First-principles data

- Ba₃Cu₆SiGe₂ (space group C2/m): HSE12 density of states within about 0.4 eV of the Fermi level 0.276 states/eV per atom
- PdAg₂Cu₃Sn₆ (space group P3m1): MVS density of states within about 0.4 eV of the Fermi level 0.329 states/eV per atom
- Si3C2Sn (space group P3m1), +0.75% biaxial strain in the (0001) plane: DFT (r2SCAN) density of states within about 0.4 eV of the Fermi level 0.100 states/eV per atom, energy relative to the unstrained cell 1.602 meV/atom, mean in-plane stress, positive in tension 2.157 GPa
- Cu₄S₃ (space group I4₁/amd): SOGGA density of states within about 0.4 eV of the Fermi level 0.413 states/eV per atom
- Yb₃Ag₂HgGe₃ (space group Cm): DFT (r2SCAN) (remark: doubtful: the average over energy may be far from the value at the Fermi level itself, and can even change the other way) density of states within about 0.4 eV of the Fermi level 4.456 states/eV per atom
- HfVSe₃Te (space group Pm), spins ferromagnetic: rev-vdW-DF2 density of states within about 0.4 eV of the Fermi level 0.543 states/eV per atom, spin polarisation near the Fermi level 59.18 %, largest spin moment on one atom 1.322 μB
- PdGa₅ (space group I4/mcm), +4.5% shear strain between [110] and [001]: DFT (r2SCAN) density of states within about 0.4 eV of the Fermi level 0.241 states/eV per atom, energy relative to the unstrained cell 3.773 meV/atom, shear stress 1.508 GPa
- BiSb₃Te₆ (space group C2/c): GAM density of states within about 0.4 eV of the Fermi level 0.607 states/eV per atom
- Fe3Pd8 (space group C2/m): AM05 density of states within about 0.4 eV of the Fermi level 0.851 states/eV per atom, spin polarisation near the Fermi level -40.47 %, largest spin moment on one atom 3.218 μB
- HfTa₂Pt₂S₁₀ (space group C2/m): DFT (LDA) density of states within about 0.4 eV of the Fermi level 0.267 states/eV per atom
- URh2Si2 (space group Fmmm): hybrid DFT (HSE06) density of states within about 0.4 eV of the Fermi level 0.334 states/eV per atom, largest spin moment on one atom 2.078 μB; vs experimental value: URh2Si2 (ThCr2Si2 type, I4/mmm): ordered moment 1.95 μB (for U)
- Nb7Co6 (space group R-3m), +1.5% uniaxial strain along [11-20], other dimensions held: DFT-PBEsol density of states within about 0.4 eV of the Fermi level 1.089 states/eV per atom, energy relative to the unstrained cell 3.149 meV/atom, uniaxial stress, positive in tension 5.601 GPa